First-principles data

Calculations on the NaCaTa2N4(0001) surface (space group R-3m) with DFT-r2SCAN (remark: on (0001), next to N and Na) yield a r2SCAN activation energy for H2 dissociation from the gas phase of 0.25 eV, a r²SCAN transition state energy for dissociative chemisorption of H2 of 0.25 eV and an EFS(H2 dissociation, adjacent fragments, r²SCAN) of -0.33 eV.

Calculations on Ta2V3Si (space group P6_3/mmc) with DFT-r2SCAN yield a modulus of elasticity in shear of 77 GPa and an E-modulus of 205 GPa.

With r²SCAN+rVV10, we obtain for Cd3Zn7Cl16 (space group Pm) a net magnetization of 0.00 μB/atom.

Calculations on the ordered Hg0.25Zn0.75Te(120) surface (space group Pmn2_1) with the study of adsorption in HSE06 (starting from r²SCAN+rVV10's structures) yield an adsorption energy E_ads of CO calculated with the HSE06 hybrid functional of -0.14 eV.

Calculations on anhydrite (CaSO4) with r²SCAN+rVV10 yield a net magnetization of 0.00 μB/atom.

Calculations on Cu(i) in Pb2GeO6 (space group Pbcn) with DFT-r2SCAN yield a lattice volume expansion due to a single copper interstitial of 22.5 Å³ and a M_tot(host cell + one Cu atom) − M_tot(host cell) of 0.87 μB.

With HSEsol, we obtain for α-CuGaO2 a net magnetization of 0.00 μB/atom.

With HSE06+D3, we obtain for Cs3SbSe4 (space group Pnma) a calculated lowest direct bandgap of 2.65 eV, a calculated Eg^SOC of 2.61 eV, a density ρ of 4.58 g/cm3 and a formation energy ΔEcp relative to the most competing phases of -45 meV per atom.